PET-OMat-S (machine-learned potential) run on FeZn2Al6 (P-62m) finished: elastic constant C44 = 25.79 GPa, Poisson's ratio (Hill average) = 0.314, longitudinal speed of sound in a polycrystal = 5.568 km/s, transverse speed of sound in a polycrystal = 2.898 km/s, elastic Debye temperature = 390.3 K
DFT (r2SCAN) run on Ba2InSbP (P21/m) finished: lattice constant a = 8.199 Å, lattice constant b = 4.613 Å, lattice constant c = 10.28 Å, density = 4.944 g/cm³, mean distance to the nearest neighbour = 2.860 Å, β of the conventional cell = 110.4 °